First-principles data

Compound, Method, Result
Zr Σ7(21-30) grain boundary with Ge, VASP (PBEsol), interfacial energy of the grain boundary 0.273 J m⁻²; solute segregation energy -0.678 eV per solute; segregation energy E_seg of the most weakly bound solute atom -0.678 eV; GB excess volume 0.287 Å
Nb-doped Ni Σ5(100) twist grain boundary, VASP (PBEsol), interfacial energy of the grain boundary 0.880 J m⁻²; solute segregation energy -0.709 eV per solute; embrittling potency -0.437 eV per solute; segregation energy E_seg of the most weakly bound solute atom -0.709 eV
Ir Σ5(310) grain boundary co-doped with B and H, our DFT code (PBE), interfacial energy of the grain boundary -0.050 J m⁻²; GB excess volume 0.640 Å
Ni Σ5(100) twist with Ta, our DFT code (PBE), interfacial energy of the grain boundary 0.804 J m⁻²; solute segregation energy -0.582 eV per solute; embrittling potency -0.333 eV per solute; segregation energy E_seg of the most weakly bound solute atom -0.582 eV
gold Σ = 11 (113) coincidence-site-lattice boundary containing hafnium, VASP (PBEsol), interfacial energy of the grain boundary 0.152 J m⁻²; interface separation work (W_sep) 2.36 J m⁻²; segregation energy E_seg of the most weakly bound solute atom -0.021 eV; GB excess volume 0.513 Å
Ta Σ5(210) with B and Be, DFT-PBE, interfacial energy of the grain boundary -0.973 J m⁻²; embrittling potency -0.811 eV per solute; segregation energy E_seg of the most weakly bound solute atom -1.21 eV; GB excess volume 0.836 Å
Al Σ5(210) grain boundary co-doped with Cu and Ge, our DFT code (PBE), interfacial energy of the grain boundary 0.158 J m⁻²; solute segregation energy -0.412 eV per solute; GB excess volume 1.14 Å
Ti Σ7(21-30) grain boundary with S, our DFT code (PBE), interfacial energy of the grain boundary 0.362 J m⁻²; solute segregation energy -0.609 eV per solute; segregation energy E_seg of the most weakly bound solute atom -0.609 eV; GB excess volume 0.385 Å
W Σ5(210) grain boundary co-doped with B and N, our DFT code (PBE), interfacial energy of the grain boundary -2.75 J m⁻²; interface separation work (W_sep) 5.21 J m⁻²; GB excess volume 0.665 Å
"(Ca, Pt)-codoped Σ11 (113) Al GB", VASP (PBEsol), interfacial energy of the grain boundary -0.094 J m⁻²; interface separation work (W_sep) 1.69 J m⁻²; solute segregation energy -0.312 eV per solute
"(Hf, O)-codoped Σ11 (113) Au GB", DFT-PBE, interfacial energy of the grain boundary -0.913 J m⁻²; interface separation work (W_sep) 1.22 J m⁻²; segregation energy E_seg of the most weakly bound solute atom -2.54 eV; GB excess volume 0.883 Å
Σ7(21-30) zirconium bicrystal with two Ni impurity atoms at the interface, DFT-PBE, interfacial energy of the grain boundary -0.598 J m⁻²; solute segregation energy -1.61 eV per solute; segregation energy E_seg of the most weakly bound solute atom -1.81 eV; GB excess volume 0.542 Å